crystal, system, method, remark, ²⁹Si isotropic hyperfine coupling constant [MHz], axial component b of the ²⁹Si hyperfine tensor (A∥ = a + 2b) [MHz]
silicon, "substitutional Zn adjacent to substitutional Zn, charge -1, spin 1/2, about C2h symmetry, nucleus: Si with 4 Si at 2.34 to 2.36 Å, 2.34 Å from the atom with the most spin, mean of 4 alike", hybrid DFT (HSE06), probably depends on the cell's size; the isotropic part lacks core polarization, 1.57, -2.42